zinc blende BeSe, neutral Se vacancy, Be-rich case, periodic cell with 32 atoms by DFT-PBEsol (remark: doubtful) => formation energy E<sub>f</sub> 3.18 eV
orthorhombic TiSiO<sub>4</sub> (space group Cmmm), (010)-oriented surface, 12.6 Å thick film by PET-OMAD-S (machine-learned potential) => E<sub>surf</sub> 1.04 J/m²